First-principles data

At the r2SCAN+rVV10 level, a surface O atom (bonded to 3 Al; accepting an H bond from O; 2.9 Å below the adsorbate-free surface's top heavy atom) beside intact adsorbed SiHCl3 on non-crystalline Al₂O₃ carrying 7.2 OH per nm² of surface (coverage = 0.90/nm2) (remark: one small patch, and a learned potential made the glass; the surface is metastable, as it has a lower form; at best metastable, as a reacted form is lower; a bond of the surface opens) shows a smallest bonded O–Al distance of 1.78 Å, a distance from O to its farthest bonded Al neighbor of 1.92 Å and a H···acceptor distance of the hydrogen bond accepted from O of 1.62 Å.